Calculated properties

HSE06@PBE gives Zn2SnGeN4 [Pc] a calculated direct band gap of 2.078 eV.